At the PBEsol level, tetragonal Y₂VAsO₈ in I4̄m2, #119 shows an E_f of -2.75 eV/atom.
At the r2SCAN+rVV10 level, Ag12Al5Ga in P-62m shows an E_f of -0.05 eV/atom.
At the PBEsol level, tetragonal La₂BiSbO₈ in I4̄, #82 shows an E_f of -2.24 eV/atom.
According to optB88-vdW, tetragonal Ti₆Ru₄CuRh in I4/mmm, #139 (remark: doubtful: it includes the strain energy of another functional's geometry) has an E_f of -0.65 eV/atom.